Task: estimate the rev-vdW-DF2 result for MoOBr2_ads → MoBr2_ads + O_ads on silicon-terminated tetragonal MoSi2(112).
Answer: Mo-O distance in the transition state (breaking bond) 2.25 Å, magnitude of the transition state's imaginary frequency (rigid slab) 79 cm-1, net Bader charge on the adsorbate in the transition state -1.93 e and zero-point correction to the forward barrier -0.02 eV

Task: estimate the rev-vdW-DF2 result for the dissociation of adsorbed MoOI2 into adsorbed MoI2 and O on Mo(110) (remark: the saddle has no imaginary mode on a rigid slab).
Answer: Mo-O distance in the transition state (breaking bond) 2.88 Å, net Bader charge on the adsorbate in the transition state -1.69 e and zero-point correction to the forward barrier -0.01 eV

Q: What does rev-vdW-DF2 give for the reaction MoO2Br* → MoOBr* + O* on Mo/N-terminated β-Mo2N(001)?
A: The Mo-O distance in the transition state (breaking bond) is 3.41 Å, the magnitude of the transition state's imaginary frequency (rigid slab) is 98 cm-1, the net Bader charge on the adsorbate in the transition state is -1.50 e and the zero-point correction to the forward barrier is -0.03 eV.